Si(CH3)(N(C(CH3)(NCH3))(CH3)) on Cu(111) by rev-vdW-DF2 -> shortest adsorbate-to-substrate N–Cu bond distance 2.07 Å, shortest adsorbate-to-substrate Si–Cu bond distance 2.26 Å, longest C-N bond length in the adsorbate 1.47 Å, C–C bond distance in the adsorbate 1.51 Å, internal N-Si bond length of the adsorbate 1.84 Å, internal Si-C bond length of the adsorbate 1.89 Å